## Cl at an interstitial site in a-InGaZnO4, at a site where it relaxes in charge state -1 to a chloride ion with Cl–Zn bond lengths of 2.30, 2.51 and 2.68 Å, Fermi level at the CBM, relative to ½Cl2
HISS results
remark: a learned potential made the glass; not checked against measurements; one site in one model
formation energy (charge -1): -0.83 eV